Calculated properties

F_i in an Ru(0001)/a-Al2O3/Ru(0001) stack, located in the electrode at a distance of 3.5 Å from interface #2, areal concentration 10.5×10¹³ cm⁻²; LAK (remark: one site in one model); QTAIM atomic charge of F -0.71 e